{"compound": "Al_Zr–V_O pair at the 180° domain wall lying in the (010) plane of the polar o-phase (Pca2₁) of ZrO2", "system": "tetragonal distortion in antiphase across a Pbca-like boundary, polar layers not offset, net charge +1, pair at nonpolar parent coordinates (0, 0, 0) and (-0.25, -0.25, -0.25), O site of coordination number 3, 54 Å² of boundary per pair, boundary motion with O traversing the cation plane", "method": "r2SCAN+rVV10", "remark": "not checked against measurements; the defect partly reverses its neighbours; the defect changes its form as the wall passes; a layer can be half reversed, so the wall's places are only nominal; a lower form, in which an atom hops or much of the host moves, isn't counted; uncorrected for its images' field, which can attract the wall", "activation energy for the domain wall to step through the defect (easier direction) [eV]": 0.544, "Ea for the wall step through the defect, harder direction [eV]": 0.664, "ΔE_barrier for the DW to pass the defect, overall, easier direction [eV]": 1.003, "Ea for domain-wall motion past the defect (overall, hard direction) [eV]": 1.405}
{"compound": "Al2O3(0001) (α phase, clean surface)", "system": "surface Al atom (bonded to 3 O, and to Cl of the adsorbate; 0.5 Å above the adsorbate-free surface's top heavy atom; one of 2 alike) beside reacted SiCl2 (split into Si (on O) and 2 × Cl (on Al)), at a coverage of 0.73/nm²", "method": "PBEsol ΔSCF on r2SCAN+rVV10 geometries", "remark": "its lab check passed, but had no case like this; other products may be lower", "Al 2p3/2 BE shift from the substrate signal [eV]": -0.23}
{"compound": "dissociation of Mo(NH3)P(PF3)3* into Mo(NH3)P(PF3)2* and PF3* on Mo/N-terminated β-Mo2N(001)", "method": "harmonic transition-state theory on r2SCAN+rVV10//rev-vdW-DF2", "remark": "the same calculation in rev-vdW-DF2 missed its lab check on barriers", "log10 of the forward rate constant in s⁻¹ at 200 °C": 2.5, "log10 of the forward rate constant in s⁻¹ at 300 °C": 4.5, "log10 of the forward rate constant in s⁻¹ at 400 °C": 6.0, "300 °C reverse rate constant per site at unit coverages, log10(k/s⁻¹)": -5.8}
{"compound": "clean Ag(111) single-crystal surface", "system": "ordered monolayer of the amine C10H6F17N (R-NH2 → RNH2*, R = 1H,1H,2H,2H-perfluorodecyl), molecular coverage 3.47 nm⁻², 1 per periodic cell", "method": "optB88-vdW on rev-vdW-DF2 geometries", "remark": "this kind of calculation missed its lab check; such changes were mostly too negative; noisy by about 0.05 eV", "ΔΦ [eV]": -1.19}
{"compound": "carborundum (SiC)", "space_group": "F-43m, #216", "system": "S_C substitutional defect at a 30° Shockley partial with Si core, Burgers vector 1/6⟨112⟩, line along ⟨110⟩, glide plane (111), core structure: glide set, with its core atoms paired along the line, one defect per 12.3 Å of line", "method": "HSE06 on r2SCAN geometries", "remark": "the same calculation in r2SCAN missed its lab check in Si", "defect–dislocation binding energy at EF = EV + 0.77 eV, positive for attraction [eV]": 0.79, "defect–dislocation binding energy at EF = EV + 2.23 eV, positive for attraction [eV]": 0.90}
{"compound": "hydroxylated m-HfO2(-111) termination (per nm²: 2.3 terminal OH, 2.3 μ-OH, 2.3 H2O)", "system": "C atom (bonded to 3 H and C; C-C 1.48 Å) of intact adsorbed acetylacetone (enol), at a coverage of 0.76/nm²", "method": "PBEsol ΔSCF on r2SCAN+rVV10 geometries", "remark": "not checked against measurements; at best metastable, as a reacted form is lower", "C 1s core-level shift with respect to C bound to 3 H and one C in gas-phase acetylacetone, 1.49 Å from its non-hydrogen neighbour [eV]": 0.16}
{"compound": "gaseous ReCl5", "system": "name: rhenium pentachloride", "method": "binary-encounter-Bethe (BEB) theory on G0W0 levels//ωB97X-D3(BJ)", "remark": "not checked against measurements", "total electron impact ionisation cross-section at 10 eV [Å²]": 0.0319, "total electron impact ionisation cross-section at 12 eV [Å²]": 0.583, "total electron impact ionisation cross-section at 15 eV [Å²]": 3.19, "total electron impact ionisation cross-section at 20 eV [Å²]": 8.79, "total electron impact ionisation cross-section at 30 eV [Å²]": 15.9, "total electron impact ionisation cross-section at 50 eV [Å²]": 21.4}
{"compound": "solid Li2Pb2(OtBu)6", "system": "molecular crystal, space group P21/c, 2 formula units per primitive cell", "method": "rev-vdW-DF2", "remark": "this method missed its lab check on differences between like compounds; this functional's sublimation energies depend on the pseudopotentials", "vibrationless sublimation energy Δ_subE at 0 K [kJ mol⁻¹]": 143.4, "sublimation enthalpy at 298 K from the static energy with a −2RT correction [kJ mol⁻¹]": 138.4, "energy cost of breaking up the lattice into free molecules without geometry relaxation [kJ mol⁻¹]": 145.5, "molecular relaxation energy (gas-phase minimum minus isolated molecule at its crystal geometry) [kJ mol⁻¹]": -2.1}
{"compound": "a-InGaZnO (In:Ga:Zn = 10:1:1)", "system": "In atom (bonded to 6 O at 2.09 to 2.28 Å), defect-free quenched configuration #7", "method": "r²SCAN", "remark": "such values missed their lab check, which had only other elements; a learned potential made the glass", "¹¹⁵In NMR quadrupolar coupling parameter C_Q [MHz]": -191, "quadrupole asymmetry parameter η": 0.76}
{"compound": "the reaction CH3CH2OH* → CH3CH2O* + H* on Rh(111) precovered with 2.5 Me-amd per nm²", "system": "1.57 nm² cell, Me-amd: N,N'-dimethylacetamidinate", "method": "optB88-vdW//rev-vdW-DF2", "remark": "the same calculation in rev-vdW-DF2 missed its lab check on clean surfaces' barriers", "Ea from the adsorbed reactant [eV]": 0.78, "reverse activation energy relative to the separately adsorbed products [eV]": 0.82}
{"compound": "Zn adatom at a close-packed Nb(110) step", "method": "PBEsol", "remark": "the same calculation in r2SCAN+rVV10 missed its lab check on metal adatoms", "energy change on adsorbing a free atom at the step's foot (negative if bound) [eV]": -2.232}
{"compound": "reaction Hf(N(CH3)2)3(Cp)* → Hf(N(CH3)2)2(Cp)* + N(CH3)2* on Hf/N-terminated HfN(100)", "method": "harmonic transition-state theory on rev-vdW-DF2", "remark": "this method missed its lab check on barriers; only an estimate, as no saddle converged", "log10 of the forward rate constant in s⁻¹ at 200 °C": 12.0, "log10 of the forward rate constant in s⁻¹ at 300 °C": 12.0, "log10 of the forward rate constant in s⁻¹ at 400 °C": 12.0, "300 °C reverse rate constant per site at unit coverages, log10(k/s⁻¹)": 0.9, "log10 of the reactive sticking coefficient at 300 °C": 0.0}
{"compound": "aqueous [Ce(CHO2)(H2O)7]²⁺", "system": "dodecahedral, doublet, ligand bound by 1 carboxyl O; ligand, in any protonation state: formate", "method": "ωB97M-V/SMD//B3LYP-D4 with 12 explicit outer waters", "sum of IAO charges on the outer-shell water molecules [e]": 0.55}
{"compound": "elemental ruthenium (Ru)", "space_group": "P6_3/mmc, #194", "system": "(0001) cleavage through a layer of substitutional Ta on Ru sites, Ta on the relaxed fracture surface, cleaved across a 2.13 Å interplanar gap, 15.79 Ta atoms/nm² in the plane (1 per primitive planar cell), neutral supercell", "method": "r²SCAN", "remark": "may be of another magnetic state", "Bader charge on Ta [e]": 0.28, "d_min(Ta-Ta) [Å]": 2.704, "vertical position of Ta with respect to the outermost host atom (positive outward) [Å]": 2.34}
{"compound": "diamond (carbon)", "system": "Mg-Si pair (Mg_C–Si_C), charge -1, spin 1/2, about Cs symmetry, nucleus: C with 2 C at 1.44 to 1.45 Å, 1 Mg at 1.80 Å and 1 Si at 1.94 Å, with the most spin", "method": "HSE06", "¹³C hyperfine A-tensor eigenvalue closest to zero [MHz]": 60.2, "middle principal component of the carbon-13 HFC tensor (ordered by magnitude) [MHz]": 61.5, "¹³C hyperfine tensor eigenvalue with the largest absolute value [MHz]": 222, "part of the ¹³C hyperfine constant a_iso due to core-electron spin polarization [MHz]": -63.0}
{"compound": "a shorted capacitor of polar (Pca21) Hf0.5Zr0.5O2 (001) between Mo(110) electrodes", "system": "8 cation planes thick, ordered alloy, bcc Mo strained to fit the film, abrupt single-domain model, polarization counted from cubic fluorite, with Ti in place of the metal of the electrode's first plane at its top interface", "method": "TASK on r2SCAN+rVV10 geometries", "remark": "not checked against measurements; a band edge is near the Fermi level in r2SCAN+rVV10, so carriers may spill into the film; electrons in the film probably pin an interface's barrier", "ΔΦBn (mean of top and bottom interfaces, up minus down polarization) [eV]": -0.54}
{"compound": "alpha-quartz SiO2", "space_group": "P3221", "system": "As on Si's site next to Mg on Si's site, in its lowest form at each charge", "method": "DD-r2SCAN", "remark": "not checked against measurements", "minimum principal component of the elastic dipole tensor, charge state -1, Fermi level at the valence band maximum (positive for expansion) [eV]": -0.8, "intermediate principal value of the elastic dipole tensor (positive = expansive) for charge state -1, Fermi level at the VBM [eV]": 1.7, "largest elastic dipole eigenvalue at charge -1, Fermi energy at the valence-band maximum (positive if the lattice expands) [eV]": 7.4}
{"compound": "product-side complex on the gas-phase ligand-exchange pathway from PtF6 + In(CH3)3 to Pt(CH3)F5 + In(CH3)2F", "system": "triplet state", "method": "ωB97X-D3(BJ)", "platinum–fluorine distance for the bond that the reaction cleaves [Å]": 4.61, "Mayer bond order of the Pt–F bond broken in the reaction": 0.00, "indium–carbon distance for the bond that the reaction cleaves [Å]": 4.30, "Mayer bond order of the In–C bond broken in the reaction": 0.00, "distance between the Pt and C atoms that become bonded in the reaction [Å]": 1.99, "MBO(Pt–C) for the bond formed during the reaction": 0.99}
{"compound": "TiAl", "space_group": "P4/mmm", "system": "L10 structure, in biaxial tension in (100), equal strains in the plane, free along its normal", "method": "r²SCAN", "remark": "run without spin, though a magnetic state lies lower at the highest stress", "length of the most stretched Ti–Al bond at 9% biaxial strain [Å]": 3.098, "length of the most stretched Ti–Al bond at 10% biaxial strain [Å]": 3.126, "length of the most stretched Ti–Al bond at 10.5% biaxial strain [Å]": 3.140, "length of the most stretched Ti–Al bond at 11% biaxial strain [Å]": 3.154, "length of the most stretched Ti–Al bond at 12% biaxial strain [Å]": 3.183}
{"compound": "ZnSe (F-43m) with N on 3.12% of the Se sites (6.9×10²⁰ cm⁻³)", "system": "periodic array of neutral dopants, at the undoped r2SCAN lattice, no spin-orbit coupling", "method": "TASK on r2SCAN geometries", "remark": "not checked against measurements", "Fermi-surface band velocity as a fraction of the undoped band's, corrected for folding by the dopant superlattice": 0.95, "spectral weight retained by the unfolded band at EF [%]": 95, "N-derived fraction of the band at the Fermi level EF [%]": 3.2, "Fermi-surface band character from the original atom on the dopant site, before substitution [%]": 2.4}
{"compound": "the reaction AlH(CH3)2Cl* + Cu* → Al(CH3)2Cl* + CuH* on Al/Cu-terminated θ-CuAl2(101)", "method": "harmonic transition-state theory on rev-vdW-DF2", "remark": "this method missed its lab check on barriers; a bond is so stretched that an adsorbate may be little more than its pieces; the saddle has no imaginary mode on a rigid slab", "log10 of the site-normalized forward rate constant in s⁻¹ at unit coverages, 200 °C": 9.2, "log10 of the site-normalized forward rate constant in s⁻¹ at unit coverages, 300 °C": 9.8, "log10 of the site-normalized forward rate constant in s⁻¹ at unit coverages, 400 °C": 10.2}
{"compound": "alpha-quartz germanium(IV) oxide", "system": "Hf-N pair (Hf_Ge–N_O), charge +1, spin 1, about C1 symmetry, nucleus: Hf with 4 O at 1.90 to 2.27 Å and 1 N at 2.35 Å, part of the defect, 2.35 Å from the atom with the most spin", "method": "PBEsol on HSE06 geometries", "remark": "the isotropic part lacks core polarization", "Hf-177 isotropic HFCC [MHz]": -13.2, "dipolar ¹⁷⁷Hf hyperfine coupling constant T (A∥ = a_iso + 2T) [MHz]": -0.30}
{"compound": "monoclinic (P21/c) HfO2 with Mg on 6.25% of the cation sites and Mo on 6.25% of the cation sites", "system": "stress-free, one quasi-random Hf28Mg2Mo2O64 cell", "method": "r2SCAN+rVV10", "ECN(Mg)": 5.6, "average first-shell bond length of Mg [Å]": 2.105, "ECN(Hf)": 6.6, "average first-shell bond length of Hf [Å]": 2.120, "ECN(Mo)": 6.2, "average first-shell bond length of Mo [Å]": 1.962}
{"compound": "bare Mo(211) following bromine adsorption, 1.0 × 10¹⁴ cm⁻² Br added", "system": "0.97 nm² surface cell", "method": "r2SCAN+rVV10", "remark": "r2SCAN+rVV10's magnetism here may be an artefact; this method missed its lab check on level shifts", "WF [eV]": 4.36, "work function change relative to the unmodified surface [eV]": 0.16}